| Formula | Space group | lab value | Functional | Index of refraction computed with r²SCAN | Birefringence calculated with r²SCAN |
|---|---|---|---|---|---|
| Cu<sub>2</sub>O<sub>7</sub>Sr<sub>4</sub> | P2<sub>1</sub>/c, monoclinic | - | r²SCAN, on the structure from HSE06, of the electrons alone, at long wavelengths | 2.433 | 0.151 |
| Mg<sub>4</sub>SSe<sub>2</sub>Te | Pmn2<sub>1</sub>, orthorhombic | - | r²SCAN, on the structure from r²SCANh, of the electrons alone, at long wavelengths | 2.091 | 0.032 |
| As<sub>4</sub>BeCaGe<sub>2</sub> | I-4, tetragonal | - | r²SCAN, on the structure from B3LYP, of the electrons alone, at long wavelengths | 3.542 | 0.185 |
| ScGa3N4 | Cm | - | r²SCAN, on the structure from HSE06, of the electrons alone, at long wavelengths | 2.401 | 0.032 |
| RuSi<sub>2</sub> | Cmce, orthorhombic | - | r²SCAN, on the structure from r²SCAN, of the electrons alone, at long wavelengths | 4.229 | 0.132 |
| GaInTe<sub>4</sub>Zn | I-4, tetragonal | - | r²SCAN, on the structure from r²SCANh, of the electrons alone, at long wavelengths | 2.958 | 0.023 |
| SnTe | Pnma, orthorhombic | SnTe (Fm-3m): refractive index 6.5 | r²SCAN, on the structure from r²SCAN+rVV10, of the electrons alone, at long wavelengths | 4.494 | 0.739 |
| B<sub>3</sub>Bi<sub>2</sub>Na<sub>3</sub>O<sub>9</sub> | P2<sub>1</sub>/c, monoclinic | - | r²SCAN, on the structure from r²SCANh, of the electrons alone, at long wavelengths | 1.840 | 0.195 |